P63/mmc Sr(0001) on Fd-3m LaMg2(111) was studied in r2SCAN+rVV10, where its W<sub>sep</sub> equals 1.23 J m-2, its shortest film–substrate distance equals 3.34 Å and its interfacial contact potential equals -0.905 eV.